First-principles data

Bi1 In1 Se2 (R3m) by PET-OMAD-S (machine-learned potential) => C44 18.11 GPa, ν_VRH 0.336, speed of sound (longitudinal, polycrystalline) 2.762 km s⁻¹, v_t (polycrystal) 1.373 km s⁻¹, θ_D from the mean sound velocity 151.2 K